Calculated properties

SnS-type SnGeSSe monolayer in which Ge and S sit on the upper side and Sn and Se on the lower side, uniform switching path, fixed lattice constants by r²SCAN (remark: not checked against measurements) -> switching barrier 633.67 meV per 4-atom cell